Simulation summary

V_O near the interface of orthorhombic HfO₂ with its (100) face on amorphous SiO₂, 3.0 Å into the orthorhombic HfO2 from interface 1, total charge +1, reaction: H in the O vacancy → the vacancy + H on a nearby anion by r2SCAN (remark: one path at one site in one model; not checked against measurements) => forward barrier 3.05 eV, reverse barrier 1.09 eV, reaction energy (final less initial state) 1.96 eV
Al-doped wurtzite Zn₀.₆₇Mg₀.₃₃O with Al on 12.5% of cation sites and charge-compensating vacancies on 6.25% of cation sites, zero stress, one Zn₂₃Mg₁₆Al₆O₄₈ SQS supercell, coherent switching path through the planar layered-hexagonal structure by r2SCAN (remark: the same calculation in r2SCAN+rVV10 missed its lab check; real films switch at far lower fields) => intrinsic coercive field from the path's steepest slope (forward) 11.1 MV/cm, intrinsic coercive field from the path's steepest slope (backward) 10.2 MV/cm
Si₀.₅Ge₀.₅(100)-(2×1), one H per dimer atom, with 3.3 HCl nm⁻² adsorbed, 1.23 nm² surface cell by r2SCAN+rVV10 (remark: a rebuilt layer, which a real surface needn't reach; one random arrangement of the alloy) => mean Bader charge before the modification (surface Si bonded to 1 H of the added atoms) 0.46 e, mean Bader charge after the modification (surface Si bonded to 1 H of the added atoms) 1.15 e, mean length of the intact back bonds to Ge, Si before the modification (surface Si bonded to 1 H of the added atoms) 2.383 Å, mean length of the intact back bonds to Ge, Si after the modification (surface Si bonded to 1 H of the added atoms) 2.361 Å
bixbyite In2O3 (Ia-3), Al on In's site next to Ga on In's site, charge +1, spin 1/2, on the In site with 6 O at a mean 2.18 Å and the In site with 6 O at a mean 2.19 Å, about C1 symmetry, nucleus: In with 6 O at 2.12 to 2.22 Å, 2.22 Å from the atom with the most spin by HSE06 (remark: the isotropic part lacks core polarization) => isotropic ¹¹⁵In hyperfine coupling a -103 MHz, axial ¹¹⁵In hyperfine coupling b (A∥ = a + 2b) -2.79 MHz
amorphous InGaZnO4 with 6.9 OH per nm², surface Ga atom (bonded to 3 O, and to N of the adsorbate; 1.0 Å below the adsorbate-free surface's top heavy atom) beside the adsorbed product of the step O-H* + Ta(NtBu)(NEt2)3 → O-Ta(NtBu)(NEt2)2* + HNEt2, coverage 0.86 per nm² by PBEsol ΔSCF on r2SCAN+rVV10 geometries (remark: its lab check passed, but had no case like this; one small patch, and a learned potential made the glass; the surface is metastable, as it has a lower form; its calibration, in a metal, may not carry over; the product may have lower forms) => core-level Ga 2p3/2 binding energy (from the vacuum level of the adsorbate-free surface, calibrated to one measured line) 1121.71 eV
reaction HfCpCl3(g) + SiHCl3(g) + 5 H2(g) → HfSi(s) + 5/2 C2H4(g) + 6 HCl(g) by rev-vdW-DF2 (remark: this method missed its lab check, putting depositions too far uphill) => electronic reaction energy 6.05 eV, reaction free energy with each gas at 1 bar (200 °C) 5.00 eV, reaction free energy with each gas at 1 bar (300 °C) 4.71 eV, reaction free energy with each gas at 1 bar (400 °C) 4.44 eV
interstitial Ni in amorphous Al₂SiO₅, +1 charge state, average over supercells by HSE06 on r2SCAN geometries (remark: not checked against measurements; a learned potential made the glass) => barrier to migrate 10 Å from its lowest site 1.43 eV
splitting of surface-bound MoCl₄ into surface-bound MoCl₃ and one chlorine adatom on the molybdenum/silicon-terminated (110) face of tetragonal MoSi₂ by RPBE//rev-vdW-DF2 (remark: this method puts whole depositions too far uphill) => reaction energy (each species adsorbed separately) 0.20 eV
monoclinic hafnium(IV) oxide (P2₁/c, no. 14), Sc–C defect pair (Sc_Hf–C_O), charge 0, spin 1/2, on the O site with 3 Hf at a mean 2.08 Å, about C1 symmetry, nucleus: Sc with 6 O at 2.11 to 2.22 Å and 1 C at 2.29 Å, part of the defect, 2.29 Å from the atom with the most spin by HSE06 (remark: not checked against measurements) => quadrupole coupling eQVzz/h of ⁴⁵Sc -8.87 MHz, field-gradient asymmetry η 0.47
amorphous ZrO2 on amorphous Al2O3, O vacancy (charge +2; 0.9 Å into the amorphous Al2O3 from the interface; nearest its centre are O at 1.7 Å, Zr at 2.5 Å and O at 2.7 Å) in a stack by PBEsol on HSE06 geometries (remark: atoms' shifts narrowly missed their lab check; one small model of the interface; includes a wider rearrangement of the stack; atoms move off their sites) => initial-state O 1s binding-energy shift caused by the defect (one atom 1.7 Å from the defect's centre) 0.69 eV, initial-state Zr 3d binding-energy shift caused by the defect (one atom 2.5 Å from the defect's centre) -0.16 eV, initial-state O 1s binding-energy shift caused by the defect (one atom 2.7 Å from the defect's centre) 0.47 eV, initial-state O 1s binding-energy shift caused by the defect (one atom 2.8 Å from the defect's centre) 0.23 eV, initial-state Al 2p binding-energy shift caused by the defect (one atom 2.9 Å from the defect's centre) 0.40 eV, initial-state O 1s binding-energy shift caused by the defect (one atom 3.0 Å from the defect's centre) 0.43 eV
α-cristobalite SiO2(101) with 4.9 single silanols per nm², band of the Si-O stretch of OH bonded to Si (mixed with the motion of the slab's own bonds; the higher in wavenumber of 2 such; one mode per cell) at the reacting site before the step O-HfCl3* + H2O2 → O-HfCl2(OOH)* + HCl (earlier: HfCl4 binds at O-H and loses Cl as HCl), 1.6 nm² cell by r2SCAN+rVV10 (remark: not checked against measurements) => infrared intensity (per cell, field normal to the surface) 5.1 km/mol
regular O atom near the interface of Al2O3 on cation-terminated In0.5Ga0.5As(001), 1.5 Å into the amorphous Al2O3 from interface 2, the lower cation-terminated (001) face of In0.5Ga0.5As against Al2O3, total charge +1, reaction: H in a bond of the channel → H on the interface's O by HSE06 (remark: one path at one site in one model; the bonds that change differ from those named; the products have a lower arrangement; not checked against measurements) => reverse barrier 1.74 eV, reaction energy (final less initial state) -0.78 eV
Ta (Im-3m), Ga on Ta's site by RPBE on r2SCAN geometries (remark: not checked against measurements) => solution energy (against bulk Ga) -0.19 eV
β-gallium sesquioxide (C2/m, no. 12), Zn–Cl defect pair (Zn_Ga–Cl_O), charge +1, spin 1/2, on the Ga site with 4 O at a mean 1.84 Å and the O site with 3 Ga at a mean 1.91 Å, about C1 symmetry, nucleus: O with 3 Ga at 1.88 to 2.08 Å, 2.34 Å from the atom with the most spin by HSE06 => isotropic ¹⁷O hyperfine coupling a -61.0 MHz, axial ¹⁷O hyperfine coupling b (A∥ = a + 2b) -53.0 MHz, quadrupole coupling eQVzz/h of ¹⁷O -1.09 MHz, field-gradient asymmetry η 0.50, net spin on the atom (in its Voronoi cell) 0.318 electrons, net s spin on the atom (in its PAW sphere) 0.010 electrons
atomic I adsorbed on Si-terminated PtSi(011) (axes b < a < c) precovered with 6.3 I per nm², 1.58 nm² cell by rev-vdW-DF2 (remark: the surface itself rearranges) => net Bader charge on the adsorbate -0.14 e, work function change on adsorption -0.03 eV, highest harmonic wavenumber of the adsorbate 124 cm-1
wurtzite GaN (P63mc), Li on Ga's site next to Mg on Ga's site, net spin 1 μB at charge 0 and 2 μB at charge -1, in a metastable form at charge 0 by HISS (remark: may be a broken-symmetry spin state; such values missed their lab check) => relaxation energy (charge 0, from the geometry of charge -1) 0.76 eV, Huang Rhys factor (charge 0, from the geometry of charge -1) 18, effective phonon energy (charge 0, along the 0/-1 configuration coordinate) 36 meV, relaxation energy (charge -1, from the geometry of charge 0) 0.90 eV, Huang Rhys factor (charge -1, from the geometry of charge 0) 19, effective phonon energy (charge -1, along the 0/-1 configuration coordinate) 45 meV
a-In–Ga–Zn–O with cation ratio In:Ga:Zn = 2:1:3, Zn atom (bonded to 4 O; 3.69 Å from the defect) at an O vacancy holding one H (charge +1; as H on metal; the missing O was bonded to 2 In and 2 Zn; nearest metals Zn at 2.0 Å, In at 2.3 Å, In at 2.3 Å, Zn at 3.0 Å and Zn at 3.1 Å) by HSE06 on r2SCAN geometries (remark: such values missed their lab check; a learned potential made the glass) => quadrupole coupling C_Q of ⁶⁷Zn 29.2 MHz
aqueous oxidation of the Si-H bond of Si(SiH₃)₂(OH)-H (a cluster model of silicon) by H₂O₂ with HF, stepwise oxidation, alternative to the lowest path found, 3 added explicit waters, 1 M preassembled etchant by DLPNO-CCSD(T)/CBS//B3LYP-D4 plus ωB97M-V/SMD solvation (remark: this method missed its lab check) => Gibbs energy barrier at 25 °C (largest rise from the reactants or any minimum reached first) 112.4 kJ/mol
protonolysis reaction Pt(NH₂)₃F₃(g) + NH₃(g) → Pt(NH₂)₄F₂(g) + HF(g) by ωB97X-D3(BJ) (remark: spin-contaminated) => reaction entropy at 298 K and 1 bar -0.6 J/(mol K), zero-point contribution to the reaction enthalpy -0.6 kJ/mol
initially bare W(110), then modified (added Cl: 7.1 per nm²), recoil ejection of W from the surface, kick along the outward normal to the W atom, which has 10 W-W and 2 W-Cl bonds to the surface and lies 1.93 Å below the highest atom, 0.85 nm² cell at 0 K by r2SCAN molecular dynamics (remark: not checked against measurements; the free atom's calculated spin isn't the real one's) => outward kinetic energy left to the WCl once it has escaped (estimated after a recoil of 13.18 eV) 0.25 eV
aqueous-phase [Mg(C₃H₂O₄)(OH)(H₂O)₃]−, octahedral, singlet, ligand bound by 2 carboxyl O; ligand, in any protonation state: malonate by B3LYP-D4/C-PCM with 12 explicit outer waters => mean bond length from Mg to the ligand's carboxyl O 2.083 Å, mean bond length from Mg to hydroxide 2.024 Å, mean bond length from Mg to water 2.140 Å, number of hydrogen bonds donated to the outer waters 7, number of hydrogen bonds accepted from the outer waters 9
orthorhombic molybdenum mononitride (Pnma, no. 62), migration of the F interstitial, highest saddle point for 3D diffusion, F coordinated by 3 N and 4 Mo, host N displaced from lattice sites by r2SCAN => vibrational energy ħω of F in the fixed host (lower of two modes across the path) 48 meV, vibrational energy ħω of F in the fixed host (higher of two modes across the path) 82 meV
initially bare TiN(100), then modified (N replaced by 2 O: 5.6 per nm²), recoil ejection of TiO from the surface, kick along the outward normal to the group TiO as a whole with ligands that it shared with its neighbours, which has 3 Ti-N, 2 Ti-O and 1 O-Ti bonds to the surface and whose Ti lies 1.77 Å below the highest atom, 0.71 nm² cell at 0 K by r2SCAN molecular dynamics (remark: not checked against measurements; it probably has to squeeze past another atom; the threshold for a recoil of one of its atoms alone could be quite different) => threshold recoil energy 13.6 eV, ratio of the threshold recoil energy to the frozen-atom removal energy 1.47
Ga interstitial near the amorphous Al₂O₃/amorphous InGa₃Zn₂O₈ interface, 1.3 Å into the amorphous InGa3Zn2O8 from interface 1, bonded to 4 O at charge +3, bonded to 1 Ga + 3 O at charge +1 by TASK (remark: one site in one model; a metastable level in HSE06; includes a wider rearrangement of the stack; the defect moves or rebonds away from this site; not converged with the cell's size; an unsure charge correction; the same calculation in HSE06 missed its lab check) => transition level above valence band of amorphous InGa3Zn2O8 (+2/+1) 1.45 eV